First-principles data

monoclinic BaMnNpO₅ (#15) by r2SCAN+U => formation enthalpy -3.00 eV atom⁻¹